Calculated properties

- clean m-ZrO₂(-111), ligand transfer O* + COCl2 → O-COCl* + Cl*, which hands Cl to a top Zr atom (originally bonded to 6 O), simulation cell with a 1.33 nm² cross-section parallel to the surface: RPBE//r²SCAN+rVV10 (remark: not checked against measurements) ΔE_ads before reaction (negative if bound) 0.19 eV, ΔE from the separated reactants to the product -1.42 eV
- ruthenium aluminide in Pm-3m, vacancy-mediated migration of indium, replacing aluminum, with an aluminum-site vacancy as its partner: optB86b-vdW on r²SCAN geometries (remark: the same calculation in r2SCAN missed its lab check; a structure wasn't relaxed in its final electronic state; an upper bound; the vacancy wasn't relaxed in its final electronic state) extrinsic diffusion activation energy (fixed vacancy concentration) 2.82 eV
- pentatitanium trisilicide in P6₃/mcm, Mn₅Si₃-type, uniaxial tension along [0001], other stress components relaxed: RPBE (remark: past the first instability in r2SCAN) true tensile stress at 25% strain 22.5 GPa, true tensile stress at 27.5% strain 21.6 GPa
- reaction Ru(C2H5)Cp(CO)2* + O* → Ru(C2H4)Cp(CO)2* + OH* on Ru(10-15): harmonic transition-state theory on optB88-vdW//rev-vdW-DF2 (remark: the same calculation in rev-vdW-DF2 missed its lab check on barriers; an adsorbate's ring lies on the surface, and has nearly left its metal) log10 of the reverse rate constant in s⁻¹ at 300 °C, per site at unit coverages -14.5
- Ge dangling bond (backed by two O and one Ge) with added OH near the interface of GeO2 on Ge(001) (model 2), d_int = 1.2 Å (in a-GeO₂, from interface #1): HSE06 (remark: one site in one model; the site was built around H, so may be tight; a lower structure may be missing; not checked against measurements) Eb (positive if bound) relative to an isolated OH radical at fixed charge 0 4.20 eV, binding energy (bound if positive) w.r.t. the free OH radical, p-type limit with EF at the VBM of Ge 3.59 eV, ΔEb (positive if bound) vs. free •OH, EF = (E_VBM + E_CBM)/2 of Ge 3.92 eV, E_bind (gas-phase OH radical reference, >0 = bound), EF = E_CBM of Ge 3.92 eV
- yttrium-doped HfO₂ in the polar Pca2_1 phase, Y on 6.25% of cation sites with compensating V_O on 1.56% of O sites, 0% biaxially strained (111) film, disorder represented by a single Hf₃₀Y₂O₆₃ SQS, concerted polarization flip via Pbcm as the oxygens pass between cations from one side of their plane to the other: LDA (remark: not checked against measurements) activation barrier for ferroelectric switching 164.0 meV per formula unit, ΔE between final and initial polarization states, E_final − E_initial, with dopants kept on their original sites 2.8 meV per formula unit, half of the polarisation reversal 2P_s along the c-axis 67.0 μC/cm2
- GaAs:Sc (F-43m, N_Sc = 6.9×10²⁰ cm⁻³, 3.12% of Ga sites), periodically doped with neutral impurities, r2SCAN cell parameters from before doping, excluding SOC: HSE06 on r²SCAN geometries (remark: not checked against measurements) ratio of doped to pristine conduction band velocity where EF would lie with one electron per dopant, corrected for the array's zone folding 0.89, spectral weight retained by the unfolded CB at the energy that one electron per dopant would fill it to 86 %, scandium admixture in the conduction band at the level reached if each dopant gave one electron 5.2 %, projected weight of the undoped conduction band on the atom to be replaced, at the level one electron per dopant would reach 1.9 %
- the aqueous oxidation of the Si-H bond of SiH2(SiH3)-H (a cluster model of silicon) by H2O2 with HCl, 3 further explicit waters, etchant at 1 mol/L, its parts already together, one-step oxidation: PBE0-D3(BJ)/SMD//B3LYP-D4 (remark: this method missed its lab check) ΔG‡ at 25 °C (maximum rise in G from the reactants or any prior minimum) 121.4 kJ/mol, log10 of the Eyring rate constant per bond (s⁻¹) at 25 °C and 1 M preassociated etchant -8.5
- monoclinic HfO2 in P21/c, Sc on Hf's site next to Ta on Hf's site, charge +1, spin 1/2, about C1 symmetry, nucleus: O with 3 Hf at 2.04 to 2.18 Å, 2.72 Å from the atom with the most spin: PBEsol on HSE06 geometries (remark: the sign means little, as η is near 1) eQV_zz/h at the ¹⁷O nucleus 1.14 MHz
- Rh(acac)3* -> Rh(acac)2* + acac* on Rh(211), acac precoverage 1.1 per nm², 1.78 nm² cell, acac: acetylacetonate: r²SCAN+rVV10//rev-vdW-DF2 (remark: the same calculation in rev-vdW-DF2 missed its lab check on clean surfaces' barriers; DFT didn't follow the whole path; the slab's lower magnetic state isn't used; the clean surface's value is doubtful) difference in gas-referenced transition-state energy between the covered and clean surfaces (covered − clean) 0.68 eV
- low-density amorphous InGaZnO₄ (4.75 g/cm³), In atom (bonded to 5 O and 1 H; to 6 O without the defect; 2.07 Å from the defect) at an O vacancy holding two H (charge 0; as two H on metals; the missing O was bonded to 2 In, 1 Ga and 1 Zn; nearest metals In at 2.0 Å, Ga at 2.3 Å, Zn at 2.6 Å, In at 2.6 Å and Zn at 3.5 Å): r2SCAN (remark: such values missed their lab check, which had only other elements; a learned potential made the glass; includes a lasting rearrangement of the glass) indium-115 quadrupolar coupling C_Q 183 MHz, quadrupolar asymmetry parameter ηQ 0.09
- tungsten in Im-3m, Sc_W: optB86b-vdW on r²SCAN geometries (remark: not checked against measurements) dissolution energy of Sc, referenced to bulk Sc -0.03 eV
- the reaction MoO2F2* → MoOF2* + O* on Mo(110) precovered with 10.7 O per nm², 1.12 nm² cell: harmonic transition-state theory on RPBE//rev-vdW-DF2 (remark: the layer has a lower arrangement that the search missed; the barrier may be far too high, as the path may not begin at the reactant's lowest pose; the layer rearranges into a higher form than its reference, and a lower one may exist) log10 of the reactive sticking probability at 300 °C, assuming no blocking by the layer -9.2
- bare C54-TiSi2(001), surface Ti atom (bonded to 8 Si, and to Cl of the adsorbate; 0.1 Å above the adsorbate-free surface's top heavy atom; one of 3 alike) beside reacted GaCl3 (split into Ga (on Si) and 3 × Cl (on Ti)), coverage 0.64 per nm²: RPBE ΔSCF on r²SCAN+rVV10 geometries (remark: its lab check passed, but had no case like this; the thin slab distorts; the surface is metastable, as it has a lower form; other products may be lower) Ti 2p3/2 BE shift from the substrate signal 0.79 eV
- hafnium orthosilicate in I4₁/amd, Se_O: r²SCAN with HSE06 band edges (remark: a further charge may be stable) highest thermodynamically stable charge state 6 e, minimum stable charge state -2 e
- β-Si₃N₄(10-10) surface with 4.5 NH₂ and 4.5 NH groups per nm², C atom (bonded to 3 H and Al; C-Al 1.96 Å) of intact adsorbed AlMe2Cl, areal coverage of 0.76 per square nanometer: PBEsol ΔSCF on r²SCAN+rVV10 geometries (remark: its lab check passed, but had no case like this) C 1s binding energy (referenced to the vacuum level of the adsorbate-free surface, calibrated to one measured line) 287.76 eV